DFT results

SevenNet-l3i5 (machine-learned potential) run on PdAl intermetallic (space group P213, no. 198), (001) facet, 7.4 Å film finished: specific surface energy = 1.29 J m⁻²
DFT (PBEsol) run on (010) AgPS3 surface (space group C2/m, no. 12), 10.1 Å film finished: specific surface energy = 0.26 J m⁻²
MEAM (force field) run on Co (space group Fm-3m), (001) surface, 8.8 Å film finished: specific surface energy = 2.11 J m⁻² [experiment: Co (Fm-3m): mean surface energy = 1.95 J/m² (solid-vapour, near melting point)]
r2SCAN+D3(BJ) run on HfCd intermetallic (space group P4/nmm, no. 129), (110) facet, 4.3 Å film finished: specific surface energy = 1.65 J m⁻²
DFT (PBEsol) run on PtNiSi2 (space group Pmn21), (010) surface, 10.7 Å film finished: specific surface energy = 2.03 J m⁻²
r2SCAN+rVV10 run on IrCoGeSi (space group P21), (100) surface, 9.2 Å film (remark: doubtful: it includes the strain energy of another functional's geometry) finished: specific surface energy = 1.96 J m⁻²
PBEsol+D3(BJ) run on (11-20) InAlPSb surface (space group R3m, no. 160), 10.7 Å film (remark: doubtful: it includes the strain energy of another functional's geometry) finished: specific surface energy = 0.89 J m⁻²
DFT (PBE) run on TaAl intermetallic (space group R-3m, no. 166), (10-10) facet, 5.1 Å film finished: specific surface energy = 1.82 J m⁻²
DFT (PBE) run on cadmium tin oxide Cd2SnO4 (space group Pbam, no. 55), (010) facet, 15.2 Å film finished: specific surface energy = 0.77 J m⁻²
PBE+D3(BJ) run on (10-10) wurtzite GaAs surface, 13.9 Å film (remark: doubtful: it includes the strain energy of another functional's geometry) finished: specific surface energy = 0.72 J m⁻² [experiment: GaAs (F-43m): surface energy = 0.87 J/m² ((110) face, fracture energy, fracture experiments)]
r2SCAN+D3(BJ) run on (10-10) 2H-AlP surface, 13.4 Å film (remark: doubtful: it includes the strain energy of another functional's geometry) finished: specific surface energy = 1.06 J m⁻²
PET-MAD-S 1.6 (machine-learned potential) run on (101) θ-Al2Cu surface (space group I4/mcm, no. 140), 3.8 Å film finished: specific surface energy = 1.25 J m⁻²
PET-OMat-S (machine-learned potential) run on (11-20) CoNiGeSi3 surface (space group R3m, no. 160), 3.9 Å film finished: specific surface energy = 1.28 J m⁻²
DFT (PBEsol) run on (11-20) ZrNb3C2N2 surface (space group P3m1, no. 156), 7.7 Å film finished: specific surface energy = 3.23 J m⁻²
DFT-LDA run on TaNb2Ru9 intermetallic (space group P-3m1, no. 164), (0001) facet, 20.0 Å film (remark: doubtful: it includes the strain energy of another functional's geometry) finished: specific surface energy = 2.72 J m⁻²
DFT (PBEsol) run on ZrTiSi2 (space group P21/m), (010) surface, 7.4 Å film finished: specific surface energy = 2.07 J m⁻²
PET-OMAD-S (machine-learned potential) run on gallium aluminum nitride GaAl5N6 (space group P31m, no. 157), (10-10) facet, 4.7 Å film finished: specific surface energy = 2.42 J m⁻²
EAM (force field) run on AgAl intermetallic (space group I41/amd, no. 141), (001) facet, 10.5 Å film finished: specific surface energy = 1.00 J m⁻²
LDA (VWN) run on PtSn4 intermetallic (space group Ccce, no. 68), (001) facet, 13.1 Å film (remark: doubtful: it includes the strain energy of another functional's geometry) finished: specific surface energy = 0.81 J m⁻²
rigid-ion Morse (force field) run on (100) theta-Al2O3 surface, 17.4 Å film finished: specific surface energy = 1.73 J m⁻² [experiment: Al2O3 (phase not stated): mean surface energy = 0.905 J/m² (face)]
MACE-MPA-0 (machine-learned potential) run on rock-salt LuBi (space group Fm-3m), (001) surface, 9.2 Å film finished: specific surface energy = 0.46 J m⁻²
optB88-vdW run on Re3Ni intermetallic (space group P63/mmc, no. 194), (0001) facet, 8.7 Å film (remark: doubtful: it includes the strain energy of another functional's geometry) finished: specific surface energy = 3.16 J m⁻²
PET-OMat-S (machine-learned potential) run on niobium vanadium nitride NbVN2 (space group P3m1, no. 156), (11-20) facet, 4.6 Å film finished: specific surface energy = 1.18 J m⁻²
PET-OMAD-S (machine-learned potential) run on TaMo intermetallic (space group Cmmm, no. 65), (010) facet, 9.2 Å film finished: specific surface energy = 2.74 J m⁻²